First-principles data

## ZrVI6 (P-31m), neutral I vacancy, 24-atom cell, from the pure elements
r2SCAN results
remark: not the ground state; doubtful: it includes the strain energy of another functional's geometry
defect formation energy: 2.38 eV

## Ga3AsSb2 (Pmm2), neutral As interstitial, 24-atom cell, from the pure elements
r²SCAN+rVV10 results
remark: doubtful
defect formation energy: 2.37 eV

## Ba$_2$CuAuO$_4$ (P4/mmm), neutral Cu vacancy (V$_{Cu}$), 32-atom simulation cell, with respect to the elemental phases
r2SCAN results
remark: doubtful
defect formation energy: 2.73 eV

## Ge$_2$Si$_3$C$_3$ (Amm2), neutral C vacancy (V$_{C}$) (site 1 of 2), 32-atom simulation cell, with respect to the elemental phases
SOGGA results
remark: doubtful: it includes the strain energy of another functional's geometry
defect formation energy: -1.49 eV

## Ca$_2$Pt$_3$NiSi$_4$ (P$\bar{4}$m2), neutral Si vacancy (V$_{Si}$) (site 2 of 3), 30-atom simulation cell, with respect to the elemental phases
SevenNet-l3i5 (machine-learned potential) results
defect formation energy: 1.08 eV

## TlHSnF$_6$ (P1), neutral Tl vacancy (V$_{Tl}$), 36-atom simulation cell, with respect to the elemental phases
r2SCAN results
remark: doubtful: it includes the strain energy of another functional's geometry
defect formation energy: 4.08 eV

## Cu$_6$CrO$_8$ (Fm$\bar{3}$m), neutral F interstitial (F$_{i}$), 30-atom simulation cell, with respect to the elemental phases
r2SCAN results
remark: doubtful: it includes the strain energy of another functional's geometry
defect formation energy: -3.29 eV

## YTi$_2$Pd$_9$ (P4/mmm), neutral Y on the Pd site (Y$_{Pd}$) (site 3 of 4), 24-atom simulation cell, with respect to the elemental phases
SevenNet-0 (machine-learned potential) results
defect formation energy: 0.83 eV

## LaSnSe (P4/nmm), neutral La vacancy (V$_{La}$), 24-atom simulation cell, with respect to the elemental phases
r2SCAN results
defect formation energy: 5.51 eV

## Y$_3$Pd$_3$Ag$_2$ (P6$_3$/mcm), neutral Y on the Pd site (Y$_{Pd}$), 32-atom simulation cell, with respect to the elemental phases
PBEsol results
defect formation energy: 1.88 eV

## Fe$_{13}$Co$_3$ (P4/mmm), neutral Co vacancy (V$_{Co}$) (site 3 of 3), in the cobalt-rich limit, using a cell of 32 atoms
r2SCAN results
defect formation energy: 2.57 eV

## SrUSe$_2$O$_8$ (P$\bar{1}$), neutral O vacancy (V$_{O}$) (site 3 of 8), 24-atom simulation cell, with respect to the elemental phases
HSE06 results
remark: doubtful: it includes the strain energy of another functional's geometry
defect formation energy: 2.66 eV

## TiV$_2$NiSi$_2$ (R$\bar{3}$m), neutral Ti vacancy (Vac$_{Ti}$), 24-atom simulation cell, with respect to the elemental phases
LDA results
remark: doubtful: it includes the strain energy of another functional's geometry
defect formation energy: 4.21 eV

## IrCu$_2$Al$_9$ (P4/mmm), neutral Al vacancy (V$_{Al}$) (site 1 of 4), 48-atom simulation cell, with respect to the elemental phases
r²SCAN+SOC results
remark: doubtful: it includes the strain energy of another functional's geometry
defect formation energy: 0.45 eV

## Ta2MoAlN2 (P4/nmm), neutral N vacancy (next to 1 Al and 5 Ta), 48-atom cell, from the pure elements
PET-OMat-S (machine-learned potential) results
defect formation energy: 1.93 eV

## La$_2$Pd$_5$Zn$_2$ (P4/mmm), neutral interstitial Zn (Zn$_{i}$), 36-atom simulation cell, with respect to the elemental phases
PBEsol results
defect formation energy: 0.95 eV